Within PBE0-D3(BJ), the gas-phase reaction ZnH2 + H2S → ZnH(SH) + H2 (remark: not checked against measurements) is found to have a reaction enthalpy at 298 K of -83.9 kJ/mol and a reaction entropy at 298 K and 1 bar of -7 J/(mol K). gaseous FeBr2⁻ (quartet, anion of: iron dibromide) was studied in ωB97X-D3(BJ), where its Fe-Br distance (center to ligand) equals 2.340 Å and its Br-Fe-Br angle equals 180 degrees. Zr on Mo's site beside a vacancy of Se in free-standing monolayer 2H-MoSe2 was studied in dielectric-dependent range-separated hybrid r2SCAN, where its most stable charge with Fermi level in mid gap equals -1 e, its highest stable charge equals 1 e and its lowest stable charge equals -2 e. Within r2SCAN-D4/SMD//B3LYP-D4, the reaction SiF₃-SiH₃ + OH⁻ (Si-Si cleavage, aqueous, Si cluster model) (3 extra explicit H2O, [etchant] = 1 M, associative pathway) (remark: this method missed its lab check; no saddle was found, so a constrained structure stands in for it) is found to have a Gibbs energy of the first transition state relative to the separated reactants (Si-O forms, 25 °C) of 37.4 kJ/mol. An In atom (bonded to 5 O at 2.06 to 2.29 Å) in amorphous In-Ga-Zn oxide (In:Ga:Zn = 4:1:1) (defect-free, quenched sample 2) was studied in HSE06 on r2SCAN geometries (remark: such values missed their lab check, which had only other elements; a learned potential made the glass; the sign means little, as η is near 1), where its quadrupole coupling C_Q of ¹¹⁵In equals -136 MHz. SiH4 adsorbed on bare InP(110) (coverage 0.68 per nm², intact) was studied in r2SCAN+rVV10, where its net Bader charge on the adsorbate equals 0.00 e and its vacuum level shift on adsorption equals -0.19 eV. aqueous-phase Si–N bond breaking by H₃PO₄ in silicon nitride modeled by the Si(NHSiH₃)₂(OH)-NHSiH₃ cluster (3 extra explicit H2O, [etchant] = 1 M, associative pathway) was studied in ωB97M-V/C-PCM//B3LYP-D4 (remark: this method missed its lab check), where its Gibbs energy of the reactant complex relative to the separated reactants (25 °C) equals 27.6 kJ/mol, its Gibbs energy of the first intermediate relative to the separated reactants (adduct, 25 °C) equals 32.0 kJ/mol, its Gibbs energy of the second transition state relative to the separated reactants (H transfer, 25 °C) equals 40.4 kJ/mol, its Gibbs energy of the second intermediate relative to the separated reactants (adduct, 25 °C) equals 18.1 kJ/mol, its Gibbs energy of the third transition state relative to the separated reactants (Si-N breaks, 25 °C) equals 32.3 kJ/mol and its Gibbs energy of the product complex relative to the separated reactants (25 °C) equals -30.4 kJ/mol. A Ga atom (bonded to 4 O; 3.97 Å from the defect) at an O vacancy (charge +2; the missing O was bonded to 2 In and 2 Ga; nearest metals In at 2.1 Å, Ga at 2.4 Å, Ga at 2.5 Å, In at 2.5 Å and Ga at 3.6 Å) in amorphous In-Ga oxide (In:Ga = 1:2) was studied in LAK on r2SCAN geometries (remark: such values missed their lab check; a learned potential made the glass), where its quadrupole coupling C_Q of ⁷¹Ga equals 18.9 MHz.